O at the Σ5 (001) twist boundary in face-centred cubic Cu, ground-state interstitial site, Γ = 1/0.64 atoms/nm² / r2SCAN meta-GGA (remark: this method missed its lab check) / E_seg vs. interstitial solute in bulk Cu (E_seg < 0: segregation favored): -0.85 eV